Crystal, Space group, Case, measured, Functional, Remark, Result
Ga6AlN7, "C2/m, No. 12", -, -, PBE, -, bulk modulus 216 GPa
ordered Ba0.5Ca0.5HfO3, "P4/mmm, No. 123", -, -, HSE06@PBE, -, calculated smallest direct gap 5.757 eV
YSc2AlN4, I4/mmm, at 6 GPa, -, PBEsol, -, volume 11.1 Å³ per atom
H, I4/mmm, -1.2% uniaxial strain along [001], -, PET-MAD-S 1.6+D3(BJ) (machine-learned potential), -, "energy relative to the unstrained cell 0.000 meV/atom; uniaxial stress, positive in tension -0.005 GPa"
ordered In0.2Ga0.4Al0.4P, "R3m, No. 160", +3% isotropic strain within the (11-20) plane, -, PBEsol, -, "hole mass (harmonic mean over directions) 0.280 m_e; energy relative to the unstrained cell 19.25 meV/atom; mean in-plane stress, positive in tension 4.752 GPa"
Al2NP, "P-6m2, No. 187", -, -, PBE+D3(BJ), -, hole mass (harmonic mean over directions) 1.199 m_e
NbZr3Si4, "Pmmm, No. 47", -, -, PET-OMat-S (machine-learned potential), -, volume 17.7 Å³ per atom
WVO4, Cmmm, spins alternating (110) planes, -, PBEsol, doubtful: it includes the strain energy of another functional's geometry, energy relative to the ferromagnetic start -41.09 meV per V atom
Pb2TiSnO6, P4/mmm, -, -, AM05, -, calculated band gap 1.86 eV
ordered ZnSe0.5Te0.5, "R3m, No. 160", -1% isotropic strain within the (0001) plane, -, PBE, -, lowest optical phonon at the zone centre (negative if imaginary) 44.70 cm⁻¹
ordered Ba0.5Sr0.5RuO3, "Amm2, No. 38", +0.5% isotropic strain within the (010) plane, -, LDA, -, density of states within about 0.2 eV of the Fermi level 0.610 states/eV per atom
BiTe, "Fm-3m, No. 225", -, "a = 6.47 Å (halite, 298 K); BiTe (tsumoite, P-3m1): density = 8.23 g/cm³", PBE+D3(BJ), -, density 8.499 g/cm³; mean distance to the nearest neighbour 3.204 Å; lattice constant a 6.407 Å; shortest distance from Bi to another atom 3.204 Å
Co2NiSn6, P-3m1, -, -, PET-OMat-S (machine-learned potential), -, shear modulus (Hill average) 33.06 GPa; Young's modulus (Hill average) 88.14 GPa; elastic constant C11 129.3 GPa; elastic constant C12 64.81 GPa; elastic constant C13 70.16 GPa; elastic constant C33 123.2 GPa
InAlO3, R32, -, -, PBEsol, without LO-TO splitting, highest zone-center phonon 668 cm⁻¹
zinc-blende ZnS, -, -, "band gap = 3.6 eV (sphalerite, at Γ)", HSE06@PBE, -, calculated smallest direct gap 3.151 eV
Ge2S3Se, -, "sheet, on the lattice of Sn2S3Se", -, r2SCAN, doubtful, electron effective mass 0.37 electron masses
ordered Si0.5Ge0.5, "P63/mmc, No. 194", "ε_[11-20] = -2.4%, uniaxial", -, GFN1-xTB (tight binding), -, "energy relative to the unstrained cell 4.708 meV/atom; uniaxial stress, positive in tension -2.725 GPa"
PbSnSeTe, "P4/mmm, No. 123", -, -, PBEsol, -, volume 29.9 Å³ per atom
HfZrAs2P2, Pm, -, -, PBE, -, lattice constant a 6.677 Å; lattice constant b 3.611 Å; lattice constant c 8.922 Å; density 7.434 g/cm³; mean distance to the nearest neighbour 2.648 Å; β of the conventional cell 90.68 °
CuNbO3, R-3c, -, -, MACE-MPA-0+D3(BJ) (machine-learned potential), -, formation energy -1.94 eV per atom
Sc2InBN4, "P3m1, No. 156", pressurized to 8 GPa, -, SevenNet-l3i5 (machine-learned potential), -, volume 12.4 Å³ per atom
ordered Ge0.5Si0.5O2, "P21, No. 4", -0.5% isotropic strain within the (001) plane, -, PBEsol, -, volume 14.6 Å³ per atom
ordered Cd0.2Hg0.4Zn0.4S, "Imm2, No. 44", -, -, r2SCAN, -, lattice constant a 4.002 Å; lattice constant b 20.35 Å; lattice constant c 5.673 Å; density 5.783 g/cm³; mean distance to the nearest neighbour 2.415 Å; shortest distance from Hg to its first shell of neighbours 2.551 Å
SnSi2Ge3, "I-4m2, No. 119", +1% isotropic strain within the (001) plane, -, PBEsol, -, strain normal to the (001) plane -0.818 %